At the DFT (PBEsol) level, CoFe (space group #221) (ε = +2% along [111], all other strain components zero) shows a magnetic moment per atom of 2.2 μB/atom. When unstrained CoFe (CuZn type, Pm-3m) is measured, the saturation moment per atom is 2.35 μB (0 K, ordered state).
At the HSE06 hybrid DFT level, ZrMoS4 (space group P2/m) shows a magnetic moment per atom of 0.3 μB/atom.
According to DFT (PBE), MnGa4 (space group Im-3m) (+3% uniaxial strain along [111]) has a magnetic moment per atom of 0.0 μB/atom.
At the PBE+U level, Ca5TiMn4O15 (space group Pmm2) shows a magnetic moment per atom of 0.5 μB/atom.
According to DFT (PBE), Mn2CoAgSb2 (space group #160) has a magnetic moment per atom of 1.3 μB/atom.
At the DFT (PBE) level, HfZrVN3 (space group #44) shows a magnetic moment per atom of 0.2 μB/atom.
At the DFT (PBEsol) level, O3-KCrS2 shows a magnetic moment per atom of 0.8 μB/atom.
According to r2SCAN meta-GGA, Mn2Co3Pt3 (space group #25) (remark: doubtful: it relaxed to a cell whose proportions differ from the given one's by over 8%) has a magnetic moment per atom of 1.8 μB/atom.